PBEsol on HSE06 geometries predicts that a missing O atom adjacent to Sc replacing Hf in o-HfO2 (space group #29) (charge +2, spin 1/2, on the O site with 3 Hf at a mean 2.10 Å, about C1 symmetry, nucleus: Hf with 7 O at 2.09 to 2.20 Å, 2.15 Å from the atom with the most spin) (remark: the electron may be partly the host's own; the isotropic part lacks core polarization) has an A_iso(¹⁷⁷Hf) of -14.4 MHz and a ¹⁷⁷Hf dipolar HFC A_dip (A∥ = A_iso + 2A_dip) of -0.51 MHz.